Crystal & Space group & Case & Method & Electron affinity χ [eV] & measured \\
\hline
ordered SrAuP$_{0.5}$As$_{0.5}$ & #187 & (11$\bar{2}$0) slab, 11.0-Å-thick slab & r²SCAN+SOC & 3.61 & - \\
ordered Cd$_{0.5}$Zn$_{0.5}$S & #26 & (110) slab, 6.8-Å-thick slab & r2SCAN & 3.83 & - \\
BeZn3Te4 & I-42m & (100) surface, 14.9 Å film & r²SCAN+D3(BJ) & 4.38 & - \\
CdO$_{6}$Sr$_{2}$Te & #12 & (010) slab, 5.7-Å-thick slab & mBEEF & 4.50 & - \\
Ba2ZnAsSb & P21/m & (010) surface, 11.5 Å film & vdW-DF3-opt2 & 3.11 & - \\
Ba5P4 & Cmce & (001) surface, 12.5 Å film & r2SCAN & 1.10 & - \\
Mg$_{2}$O$_{3}$Sr & #71 & (100) slab, 5.0-Å-thick slab & r2SCAN & 2.18 & - \\
GaInS$_{3}$ & #36 & 2D sheet, 2-layer-thick film & rev-vdW-DF2 & 5.10 & - \\
AgCl$_{3}$Mg & #148 & (11$\bar{2}$0) slab, 6.5-Å-thick slab & HSE06 & 3.32 & - \\
AlBiO$_{3}$ & #62 & (100) slab, 5.4-Å-thick slab & PBEsol & 2.29 & - \\
F$_{6}$SnSr & #225 & (001) slab, 8.7-Å-thick slab & r2SCAN & 3.33 & - \\
Cl$_{6}$Cs$_{2}$HgPd & #139 & (100) slab, 3.7-Å-thick slab & PBEsol & 4.15 & - \\
2H-SnS2 & P-3m1 & sheet, 5 layers & r²SCAN+D3(BJ) & 5.16 & SnS2 (P-3m1): electron affinity 4.2 eV \\
PtSSe & C2/m & sheet, 3 layers & LDA & 4.95 & - \\
Na$_{2}$RbSe$_{4}$Ta & #121 & (100) slab, 3.8-Å-thick slab & HSE06 & 3.11 & - \\
Br$_{2}$ClIn$_{2}$K & #139 & (110) slab, 6.4-Å-thick slab & HSE06 & 1.78 & - \\